DFT results

formula & symmetry & system & method & remark & distance from the Ag atom to its nearest neighbour, As (charge 0) [Å] & displacement of the Ag atom from the lattice site (charge 0) [Å] & distance from the Ag atom to its nearest neighbour, As (charge -1) [Å] & displacement of the Ag atom from the lattice site (charge -1) [Å] \\
\hline
zinc-blende indium arsenide & F-43m, cubic & point defect $\mathrm{Ag_{In}}$ & DD-RSH-CAM & this charge state isn't settled & 2.54 & 0.06 & 2.54 & 0.04 \\